* In2Ga2STe3 in R3m: r2SCAN meta-GGA lattice parameter along the a axis 4.195 Å, c lattice constant 41.17 Å
* Al1 Cu1 Sc2 in P4/mmm, No. 123: LAK DOS near E_F (about ±0.4 eV) 0.595 states/eV per atom
* La7 Zr1 in Fm3̄m, No. 225, substitutional Ca on the La site (next to 12 La), substituted fraction x = 1/28: r2SCAN+SOC (remark: doubtful) substitution energy E_sub 0.40 eV
* Mo3 Nb1 S6 Se2 in Pm, No. 6: r2SCAN+D3(BJ) DOS near E_F (about ±0.4 eV) 0.306 states/eV per atom